{"compound": "TeO₃", "system": "sheet", "method": "HSE", "computed largest energy gap near the Fermi level [eV]": 4.381, "computed occupied-unoccupied gap [eV]": 4.381}